First-principles data

r2SCAN gives orthorhombic Cu5 Mg1 Sc6 [No. 65] an interband ε2 (3 eV) of 8.8 and an interband ε2 (5 eV) of 8.1. r2SCAN gives rhombohedral Au15 Sn2 Sr2 [No. 166] an interband ε2 (0.5 eV) of 97, an interband ε2 (0.75 eV) of 53, an interband ε2 (1 eV) of 41, an interband ε2 (1.25 eV) of 33, an interband ε2 (1.5 eV) of 21 and an interband ε2 (2 eV) of 12. r2SCAN predicts that tetragonal Cr1 Ni9 Zn2 [No. 123] has an interband ε2 (3 eV) of 12 and an interband ε2 (5 eV) of 5.7. r2SCAN predicts that Y2MgPd3Ge4 [P-4m2] has an interband ε2 (0.5 eV) of 68, an interband ε2 (0.75 eV) of 45, an interband ε2 (1 eV) of 27, an interband ε2 (1.25 eV) of 19, an interband ε2 (1.5 eV) of 17 and an interband ε2 (2 eV) of 15. r2SCAN gives Hf3V4P4 [Immm] an interband ε2 (3 eV) of 15 and an interband ε2 (5 eV) of 12. r2SCAN gives YSc2Pt [Immm] an interband ε2 (3 eV) of 6.8 and an interband ε2 (5 eV) of 7.5. r2SCAN predicts that Mo12Al3Si [Pmmm] has an interband ε2 (0.5 eV) of 54, an interband ε2 (0.75 eV) of 56, an interband ε2 (1 eV) of 50, an interband ε2 (1.25 eV) of 45, an interband ε2 (1.5 eV) of 38 and an interband ε2 (2 eV) of 31. r2SCAN predicts that monoclinic Ga3 La2 Ni2 [No. 12] has an interband ε2 (3 eV) of 12 and an interband ε2 (5 eV) of 7.2. r2SCAN predicts that orthorhombic Hf1 Ni1 Zn2 [No. 63] has an interband ε2 (3 eV) of 14 and an interband ε2 (5 eV) of 7.1. r2SCAN predicts that orthorhombic Ga5 Rh6 [No. 71] has an interband ε2 (3 eV) of 13 and an interband ε2 (5 eV) of 6.0. r2SCAN gives tetragonal Ba1 Cu1 Ge2 Pd1 [No. 119] an interband ε2 (3 eV) of 7.5 and an interband ε2 (5 eV) of 6.9. r2SCAN predicts that monoclinic Ag2 Bi1 Pd8 [No. 12] has an interband ε2 (0.5 eV) of 87, an interband ε2 (0.75 eV) of 64, an interband ε2 (1 eV) of 48, an interband ε2 (1.25 eV) of 35, an interband ε2 (1.5 eV) of 29 and an interband ε2 (2 eV) of 19.